Simulation summary

formula	symmetry	case	functional	cell volume per atom [Å³/atom]
GaBr₂	C2/m, No. 12	-	r2SCAN+rVV10	31.4
CoPt₇	Fm3̄m, No. 225	magnetic ordering: ferromagnetic	DFT (PBEsol)	14.6
Y₃Hg₄Al₂	C2/m, No. 12	-	DFT (PBEsol)	22.3
ZrTiNbSb	I4/mmm, No. 139	-	HSE06 hybrid DFT	19.4